Crystal & Case & Theory & Remark & Result \\
\hline
Si(111) with a single hydrogen atom chemisorbed on each first-layer silicon atom & etch step (*Si)SiHCl2 → *SiH + SiCl2(g) (SiCl2 leaving), in-plane cell area of 1.15 nm² & transition-state theory on r²SCAN+rVV10 & this method missed its lab check on barriers & log₁₀ k at 25 °C (barrier crossing, k in s⁻¹) -19.4; log₁₀ k at 250 °C (barrier crossing, k in s⁻¹) -5.5; log₁₀ k at 600 °C (barrier crossing, k in s⁻¹) 1.9 \\
F-covered Ru(0001) (1.0 F atoms per nm² on the terrace) & etch step *Ru + *F → RuF(g) (the Ru is an adatom, and takes F from the terrace), cell area 1.01 nm² & transition-state theory on rev-vdW-DF2//r²SCAN+rVV10 & not checked against measurements; its electronic state is in doubt; the products lie above the transition state; the saddle may be that of another motion & log10 k for crossing the barrier at 25 °C (k in s⁻¹) 10.1; log10 k for crossing the barrier at 250 °C (k in s⁻¹) 11.2; log10 k for crossing the barrier at 600 °C (k in s⁻¹) 11.9 \\
(101) surface of α-cristobalite SiO$_2$ with a surface NH$_2$ density of 4.9 nm⁻² & reaction N-H* + Sn(NMe2)4 → N-Sn(NMe2)3* + HNMe2 (first ligand exchange), surface supercell of 1.63 nm² & transition-state theory on r²SCAN+rVV10 & this method missed its lab check on barriers; the surface is metastable, as it has a lower form & log k (base 10, s⁻¹) referenced to the adsorbed state, T = 100 °C 5.9; log k (base 10, s⁻¹) referenced to the adsorbed state, T = 200 °C 7.3; log k (base 10, s⁻¹) referenced to the adsorbed state, T = 300 °C 8.3; log k (base 10, s⁻¹) referenced to the adsorbed state, T = 400 °C 8.9 \\
Si(001)-(2×1)-H surface in which the nearest equivalent top-layer site not bonded to the reaction site holds one Ge atom & reaction H* + H* → H2(g) (recombinative desorption) at the two atoms of one dimer (Si-H and Si-H), surface supercell of 2.36 nm² & transition-state theory on r²SCAN+rVV10 & this method missed its lab check on barriers & log10 k (k in s⁻¹) at 400 °C -6.2; log10 k (k in s⁻¹) at 600 °C -1.7; log10 k (k in s⁻¹) at 800 °C 1.2; log10 k (k in s⁻¹) at 1000 °C 3.1 \\